* orthorhombic Sr3C3H2 [Cmcm, No. 63]: HSE06 hybrid DFT calculated bandgap 1.54 eV
* monoclinic Sr4LaTi5O15 [C2/m, No. 12]: HSE06 hybrid DFT calculated bandgap 0.00 eV
* monoclinic CaAgSn2Se4 [P2/m, No. 10]: r2SCAN+rVV10 calculated bandgap 0.00 eV
* HfNi3 [R-3m]: r2SCAN meta-GGA calculated bandgap 0.00 eV
* trigonal CsPbYI6 [P312, No. 149]: HSE06 hybrid DFT calculated bandgap 3.97 eV
* monoclinic Cs3Au2Br11 [P2_1/c, No. 14]: HSE06 hybrid DFT calculated bandgap 2.19 eV
* rhombohedral Pa2PoO7 [R-3m, No. 166]: HSE06 hybrid DFT calculated bandgap 4.52 eV
* cubic Pd3Ga7 [Im-3m, No. 229]: r2SCAN meta-GGA calculated bandgap 0.00 eV
* orthorhombic Mn3V2O8 (manganese orthovanadate) [Cmce, No. 64]: HSE06 hybrid DFT calculated bandgap 2.99 eV
* tetragonal AgGaSnSe4 [I-4, No. 82]: HSE06 hybrid DFT calculated bandgap 1.83 eV; vs measured: AgGaSnSe4 (tetragonal): band gap 1.7 eV
* trigonal CuNbF6 [P-31c, No. 163]: r2SCAN meta-GGA calculated bandgap 0.89 eV
* trigonal LaYTeO6 [P-31c, No. 163]: HSE06 hybrid DFT calculated bandgap 5.17 eV